DFT results

r2SCAN meta-GGA run on Cu2Al6O17B4 (Cm), temperature: 600 K finished: phonon frequency at 50% of cumulative κ_lat (grain size 100 nm) = 129 cm⁻¹, phonon frequency at 90% of cumulative κ_lat (grain size 100 nm) = 548 cm⁻¹
r2SCAN meta-GGA run on VO2F (Cc), at 300 K finished: phonon frequency at 50% of cumulative κ_lat (grain size 100 nm) = 113 cm⁻¹, phonon frequency at 90% of cumulative κ_lat (grain size 100 nm) = 497 cm⁻¹
r2SCAN meta-GGA run on alpha-BeH2 (Ibam), at 300 K finished: phonon frequency at 50% of cumulative κ_lat (grain size 100 nm) = 167 cm⁻¹, phonon frequency at 90% of cumulative κ_lat (grain size 100 nm) = 351 cm⁻¹
r2SCAN+U run on MoInZnF6 (P312), temperature: 300 K finished: phonon frequency at 50% of cumulative κ_lat (grain size 100 nm) = 72 cm⁻¹, phonon frequency at 90% of cumulative κ_lat (grain size 100 nm) = 208 cm⁻¹
r2SCAN+rVV10 run on BeCdTe2 (I-42d), temperature: 600 K finished: phonon frequency at 50% of cumulative κ_lat (grain size 100 nm) = 40 cm⁻¹, phonon frequency at 90% of cumulative κ_lat (grain size 100 nm) = 119 cm⁻¹
r2SCAN meta-GGA run on BaPdP2O8 (R-3), temperature: 600 K finished: phonon frequency at 50% of cumulative κ_lat (grain size 100 nm) = 71 cm⁻¹, phonon frequency at 90% of cumulative κ_lat (grain size 100 nm) = 305 cm⁻¹
r2SCAN+U run on MnInB2O6 (P-1), temperature: 600 K finished: phonon frequency at 50% of cumulative κ_lat (grain size 100 nm) = 104 cm⁻¹, phonon frequency at 90% of cumulative κ_lat (grain size 100 nm) = 298 cm⁻¹
r2SCAN+rVV10 run on CuCeCsS3 (Cmcm), temperature: 300 K finished: phonon frequency at 50% of cumulative κ_lat (grain size 100 nm) = 59 cm⁻¹, phonon frequency at 90% of cumulative κ_lat (grain size 100 nm) = 143 cm⁻¹